Simulation summary

Crystal & Case & Functional & Remark & Nuclear quadrupole coupling constant C_Q of ¹⁷O [MHz] \\
\hline
low-density amorphous InGaZnO4 (5.53 g/cm³) & O atom (bonded to 2 In and 1 Ga at 1.84 to 2.11 Å), sample 8, generated by quenching, no defect introduced & r2SCAN with semicore states & such values missed their lab check; a learned potential made the glass & 5.40 \\